First-principles data

| Crystal | Space group | System | Theory | Remark | Surface formation energy [J m-2] |
|---|---|---|---|---|---|
| (100) ordered W0.8Mo0.2 surface | I4/m, #87 | film thickness 10.6 Å | HISS | doubtful: it includes the strain energy of another functional's geometry | 4.48 |
| (110) CoNiSi surface | Pnma, #62 | film thickness 8.8 Å | DFT (PBEsol) | - | 2.69 |